Sn3S4Se2 (space group P-3m1), P-3m1 order with 33% unlike pairs / LDA / calculated band-gap energy: 0.71 eV
WSeTe, 2D sheet, +2.4% in-plane biaxial strain / r2SCAN (remark: without LO-TO splitting) / top zone-centre optical mode: 274 cm⁻¹
CoNi4Al5 (space group P4/mmm), +0.5% uniaxial strain along [100] / PBEsol / DOS within ~0.2 eV of EF: 0.473 states/eV per atom / strain energy: 0.163 meV per atom / σ (uniaxial, tension positive): 0.750 GPa
TaNbW2Se8 (space group Pmm2), -3.6% biaxial strain in the (010) plane / GFN1-xTB (tight binding) / calculated band-gap energy: 0.00 eV